First-principles data

crystal	case	functional	remark	electrostatic potential step with 3×10¹³ electrons per cm² [mV]
2L PtSe2 with antiparallel AbC-AcB stacking order	registry given bottom first, anions in caps, symmetric dual-gate FET doping, electronic T = 300 K, frozen ions, top-minus-bottom vacuum offset with both sides extrapolated to the slab center (halfway between the outermost atoms)	rev-vdW-DF2	the same calculation in r2SCAN+rVV10 missed its lab check	74.1